Computed values

According to DFT (r2SCAN), phenakite-type beryllium phosphorus nitride has a static permittivity of 8. According to r2SCAN and HSE06, rhombohedral IrK2Nd2O7 (space group #167) has a static permittivity of 15. At the DFT (r2SCAN) level, monoclinic zinc germanium nitride (space group #14) shows a static permittivity of 10. According to DFT (r2SCAN), orthorhombic Ba2InLaO5 (space group #36) has a static permittivity of 20. According to DFT (r2SCAN), orthorhombic AlInN2 (space group #33) has a static permittivity of 10. At the DFT (r2SCAN) level, orthorhombic cesium metavanadate (space group #57) shows a static permittivity of 7. At the DFT (r2SCAN) level, La2Ti2O7 (space group Cmc21) shows a static permittivity of 58. When La2Ti2O7 ((110) layered perovskite, P21) is measured, the static permittivity is 47 (at microwave frequency). According to r2SCAN and HSE06, trigonal BiO6PdTe (space group #163) has a static permittivity of 22. According to r2SCAN and r2SCAN+rVV10, orthorhombic BaMgP2Sr (space group #36) has a static permittivity of 15. At the DFT (r2SCAN) level, rhombohedral F6PdZn (space group #148) shows a static permittivity of 6. According to DFT (r2SCAN), orthorhombic AlCa2S5Sc (space group #36) has a static permittivity of 15. According to DFT (r2SCAN), tetragonal potassium tetraperoxovanadate (space group #121) has a static permittivity of 9. According to DFT (r2SCAN), trigonal Cr2K3NaO8 (space group #164) has a static permittivity of 9. At the r2SCAN and HSE06 level, BaMgF6 (space group C2/m) shows a static permittivity of 8. At the r2SCAN and r2SCAN+rVV10 level, rucklidgeite (PbBi2Te4) (space group R-3m) shows a static permittivity of 88. At the DFT (r2SCAN) level, monoclinic LaO24Y15 (space group #5) shows a static permittivity of 13.